DFT results

AM05 run on CoNiO2 (space group P2/m), +1.6% biaxial strain in the (100) plane (remark: doubtful) finished: density of states within about 0.4 eV of the Fermi level = 1.068 states/eV per atom